Computed values

r2SCAN+rVV10 predicts that a shorted capacitor of wurtzite Al0.75Y0.25N (0001) between Si-ended NiSi2(111) electrodes (8 cation planes thick, ordered alloy with zigzag chains of the rarer cation, fluorite-type NiSi2 strained to fit the film, abrupt single-domain model, planes counted from the interface that the polarization points away from) (remark: not checked against measurements) has a mean cation Bader charge q_Bader in cation plane 1 of 2.28 e, a mean cation Bader charge q_Bader in cation plane 2 of 2.28 e, a mean cation Bader charge q_Bader in cation plane 3 of 2.28 e, a mean cation Bader charge q_Bader in cation plane 4 of 2.28 e, a mean cation Bader charge q_Bader in cation plane 5 of 2.28 e and a mean cation Bader charge q_Bader in cation plane 6 of 2.28 e.

r2SCAN+rVV10 predicts that butanal adsorbed on amorphous HfO2 with 6.7 OH per nm² (adsorbed as the whole molecule, 0.84 per square nanometre) (remark: one small patch, and a learned potential made the glass; a bond of the surface opens) has an E_def(surface) of 2.93 eV, a distortion energy of the adsorbate, E_dist,ads of 1.79 eV, an interaction term of the adsorption energy, with adsorbate and surface in their deformed geometries of -5.95 eV and a change in nonlocal dispersion energy on adsorption of -0.38 eV.

ωB97M-V//ωB97X-D3(BJ) predicts that gaseous Mo(NCMe)⁺ (rearranged, cation of: (acetonitrile)molybdenum) has a ground-state multiplicity of 6.

transition-state theory on optB88-vdW//r2SCAN+rVV10 gives the reaction Mo(PhEt)2 → Mo(PhEt)* + PhEt (Mo(PhEt)2 = bis(ethylbenzene)molybdenum) on amorphous SiO₂ with 4.1 OH/nm² (supercell area 1.45 nm², p_gas = 10 Pa) (remark: r2SCAN+rVV10 missed its lab check on sticking probabilities; a lower path may exist; from a constrained structure, not a true saddle; one patch of a glass that a learned potential made; the slab has a lower form; with estimated vibrations) a log10 of the forward rate constant from the adsorbed state (s⁻¹) at 250 °C of -9.0.

PBEsol on HSE06 geometries gives the model's only O atom bonded to two Ga, one Hf and one In in the amorphous InGaZnO4 in a stack of a-HfO₂/a-InGaZnO₄ stack (remark: atoms' shifts narrowly missed their lab check; one small model of the interface) an O 1s binding energy shift in the initial-state approximation, relative to the average binding energy in the interior of the amorphous InGaZnO₄ of 0.06 eV.

B2GP-PLYP-D3(BJ)//ωB97X-D3(BJ) predicts that the gas-phase dissociation WH2Cl2 → WHCl2 + H (remark: not checked against measurements) has a 0 K bond dissociation energy of 2.88 eV.

RPBE ΔSCF on r2SCAN+rVV10 geometries predicts that an O atom (in C4O4W; bonded to C; one of 2 alike) of the adsorbed product of the step W(CO)5* → W(CO)4* + CO* (earlier: W(CO)6 dissociates at its bond to CO) on bare Ru(0001) (coverage 0.99 per nm²) (remark: its lab check passed, but had no case like this; the product may have lower forms; a charge-transfer final state, so the main line may lie higher) has an O 1s BE (vs. EF, one-point calibration to experiment) of 532.13 eV.

r2SCAN+rVV10//rev-vdW-DF2 gives the reaction RhCp(CO)2* + O* → RhCp(CO)* + CO2* on Rh(111) (remark: this method puts whole depositions too far uphill; the slab's lower magnetic state isn't used) a reaction energy E_rxn, non-interacting separate adsorbates of 0.37 eV.

rev-vdW-DF2 gives SiCl₂F₂ adsorbed on Si-terminated IrSi(011) (axes b < a < c) (remark: this method missed its lab check on binding energies) a G_ads (harmonic), 10 Pa, 200 °C of 0.83 eV, a G_ads (harmonic), 10 Pa, 300 °C of 1.06 eV and a G_ads (harmonic), 10 Pa, 400 °C of 1.29 eV.

HSE06-D3(BJ)//r2SCAN+rVV10 gives the etch step *TiF2 + HF(g) → *TiF2-F + H (on 1 O) (HF splitting its H-F bond; once the site has reacted with 2 HF) on tetragonal SrTiO₃(001) (clean, TiO₂-terminated) (1.21 nm² surface cell) (remark: not checked against measurements; a barrierless path may exist; a lower path may exist; the reference surface relaxed to a lower form) an activation barrier from an intermediate of 0.45 eV and an apparent activation barrier relative to the separated reactants of -0.33 eV.

r2SCAN-D4//PBE0-D3(BJ) gives the gas-phase reaction CH3CHNCH3 → CH3CHNCH2 + H (remark: not checked against measurements) a reaction enthalpy at 298 K of 341.9 kJ mol⁻¹.

rev-vdW-DF2//r2SCAN+rVV10 gives the reaction InH3* → In vacancy + InH3(g) at a top In atom (originally bonded to 6 F) on (011̄2) InF₃ surface (1.17 nm² surface cell) (remark: not checked against measurements; a state may be metastable) a desorption energy (E_des) of the etch product of 2.80 eV.

r2SCAN ΔSCF gives an N atom (bonded to 5 Ti at 2.08 to 2.13 Å; 2.4 Å into the electrode from the electrode's outer plane) in a stack of TiN(001)/m-HfO₂(010)/TiN(001) (+7.5 O/nm²) (remark: atoms' shifts narrowly missed their lab check; one small model of the interface) a N 1s BE (vs. EF, calibrated to one measured line) of 396.60 eV and a N 1s CLS vs. mean BE inside the electrode of -0.46 eV.

DFT (PBEsol) predicts that MgAu₂Ga in P6₃/mmc, #194 (crystal structure from r2SCAN) has a product of bulk resistivity and electron mean free path for current along a, with constant mean free path of 11.3 ×10⁻¹⁶ Ω m², a c-axis ρ₀λ figure of merit in the constant-mean-free-path approximation of 26.7 ×10⁻¹⁶ Ω m² and a ρ×λ figure of merit (constant mean free path, from the isotropic average of the conductivity tensor) of 14.0 ×10⁻¹⁶ Ω m².

r2SCAN with HSE06 band edges gives interstitial Pd (Pdᵢ) in cubic yttrium oxide (optimal growth conditions for doping, Pd at 0 eV on a chemical-potential scale where the pure element is 0) (remark: a lower state may be missing; an unsure finite-size correction; not checked against measurements) a formation energy E_f of the defect with charge +4 for a Fermi level at the top of the valence band of -3.29 eV and a formation energy E_f of the defect with charge +3 for a Fermi level at the top of the valence band of -2.50 eV.

PBEsol on r2SCAN+rVV10 geometries predicts that rutile TiO2 with 1 Sn for Ti in 8 formula units ((110) film clamped to the lattice of IrO2, space group P1, the ideal rutile cell's axes a ≤ b) (remark: this method missed its lab check) has an optical relative permittivity parallel to a of 7.06, a high-frequency dielectric constant along b of 7.05 and an ε∞ along c of 7.77.

r2SCAN+rVV10 gives HfO₂:Sc (Pca2₁, 18.8% cation-site substitution, 4.69% of O sites vacant for charge balance) (stress-free, one Hf₂₆Sc₆O₆₁ SQS, most favourable unconstrained ferroelectric reversal path identified in a cell of 32 f.u.) (remark: not checked against measurements; the polar phase is strongly distorted; a more distorted form of the stress-free polar phase is lower) a polarisation switching barrier of 46.9 meV per formula unit.

ωB97M-V//ωB97X-D3(BJ) gives gaseous Mn(O2CH)⁻ (anion of: (formato)manganese) a ground-state multiplicity of 6.

r2SCAN+rVV10//rev-vdW-DF2 predicts that the elementary step SiFI* → SiF* + I* on the Ru/Si-terminated (110) surface of RuSi in the CsCl structure type (remark: the same calculation in rev-vdW-DF2 missed its lab check) has a forward barrier Ea,fwd, referenced to the adsorbed reactant of 0.06 eV.

r2SCAN+rVV10 gives the band of the N-C stretch of CH3 bonded to N (mixed with the rock of CH3 bonded to C; the higher in wavenumber of 2 such; one mode per cell) at the reacting site after the step Hf(NEtMe)4 → Hf(NEtMe)3* + NEtMe* on bare beta-Si₃N₄ (0001) (cell area 1.5 nm²) (remark: not checked against measurements; the product may have lower forms) an IIR per cell (E ⊥ surface) of 24 km/mol.

harmonic transition-state theory on optB88-vdW//rev-vdW-DF2 gives the reaction Al(C2H5)2(Cp)* → Al(C2H5)(Cp)* + C2H5* on Al-terminated θ-CuAl2(001) (remark: the same calculation in rev-vdW-DF2 missed its lab check on barriers; a bond is so stretched that an adsorbate may be little more than its pieces) a 300 °C reverse rate constant per site at unit coverages, log10(k/s⁻¹) of 6.2.

r2SCAN with semicore states predicts that an In atom (bonded to 5 O at 2.09 to 2.31 Å) in amorphous In-Zn-O with In:Zn = 1:2 (melt-quench model no. 1, without defects) (remark: such values missed their lab check, which had only other elements; a learned potential made the glass) has a ¹¹⁵In nuclear quadrupole coupling constant (C_Q) of -181 MHz.

PBE0-D3(BJ) predicts that the gas-phase reaction Si2Cl6 + H2O → SiCl3(OH) + SiHCl3 has an imaginary frequency of the transition state (absolute value) of 727 cm-1, an interatomic distance between oxygen and hydrogen in the transition state, for the bond that breaks of 1.077 Å, a breaking Si-Si bond length in the transition state of 2.912 Å, a length of the incipient Si-H bond at the first-order saddle point of 2.004 Å and a length of the incipient Si-O bond at the first-order saddle point of 1.774 Å.

DFT (PBEsol) gives randomly distributed N interstitials in molybdenum disilicide in I4/mmm, #139 (5.8 for every 100 atomic sites of the perfect crystal) a closest N···N contact of 2.46 Å, a shortest N–Mo distance of 2.00 Å, a shortest N–Si distance of 1.69 Å, a closest Mo···Mo contact of 2.91 Å, a shortest Mo–Si distance of 2.32 Å and a closest Si···Si contact of 2.39 Å.